With hybrid DFT (HSE06), we obtain for Ag2Al2SSe3 (C2) a V/N of 23.8 Å3/atom.
Calculations on the (001) facet of GeSi5 (P2/c) (H-passivated thin film, t = 12.3 Å) with DFT (LDA) yield an ionization potential (IP) of 5.12 eV.
Calculations on Mg2Al3B10 (P6/mmm) with PBEsol+D3(BJ) yield an electronic DOS in a window of about ±0.4 eV centered on the Fermi energy of 0.103 states/eV per atom.
Calculations on rosiaite-type CaSb2O6 with GW (G0W0@r2SCAN) yield a calculated bandgap of 5.47 eV. Experimentally, it has a band gap of 3.6 eV (layered structure).
With hybrid DFT (HSE06), we obtain for a neutral Zn vacancy in Zr3ZnIn2 (P4/mmm) (24-atom cell, from the pure elements) (remark: doubtful: it includes the strain energy of another functional's geometry) an energy of formation of 2.25 eV.
With r2SCAN+SOC, we obtain for the (010) facet of Sr2PdAuIn4 (Amm2) (d_slab = 9.1 Å) (remark: doubtful) an electronic DOS in a window of about ±0.2 eV centered on the Fermi energy of 0.563 states/eV per atom.
With r2SCAN+SOC, we obtain for the (100) surface of Ba3Ge4 (Immm) (10.6 Å film) (remark: doubtful: it includes the strain energy of another functional's geometry) a γ_surf of 0.40 J/m2.
With PET-OMat-S (machine-learned potential), we obtain for Ta4NiPt (I422) a V/N of 16.7 Å3/atom.
Calculations on a two-dimensional (2D) nanosheet of InSbO3 (R-3) (3L) with MS0 yield an ionization potential (IP) of 5.71 eV.
With DFT (r2SCAN), we obtain for the (001) facet of HfMoGe (Pnma) (d_slab = 16.5 Å) a mean nearest-neighbor separation of 2.626 Å, a film thickness measured between the outermost atomic centers of 14.96 Å and a closest atom–atom distance of 2.540 Å.
Calculations on a two-dimensional (2D) nanosheet of Zr6S3Se8Cl (middle impurity pair) with DFT-PBEsol yield a cell parameter a of 12.77 Å, a lattice constant b of 22.10 Å, a z_max − z_min of the atomic positions of 3.299 Å and a d_min(Cl–Cl) of 6.367 Å.
Calculations on Sc3Ru2Ga (P4/mmm) with N12 (remark: doubtful: it includes the strain energy of another functional's geometry) yield an E_f of -0.61 eV per atom.
With r2SCAN+SOC, we obtain for In substituting for Sn in YScPd4Sn2 (R-3m) (1 in 8) (remark: doubtful: it includes the strain energy of another functional's geometry) a ΔE_sub of 0.02 eV.
Calculations on Ca4La2As3O2 (I4/mmm) with hybrid DFT (HSE06) yield an electronic DOS in a window of about ±0.4 eV centered on the Fermi energy of 0.204 states/eV per atom.
With hybrid DFT (HSE06), we obtain for Sr2Pt3AuAs4 (P-4m2) an electronic DOS in a window of about ±0.4 eV centered on the Fermi energy of 0.305 states/eV per atom.
With DFT-PBEsol, we obtain for Cd2ZnSeSTe (Cm) a ΔH_mix relative to Cd2ZnS2Te (P3m1) and Cd2ZnSe2Te (P3m1) of 0.708 meV/atom.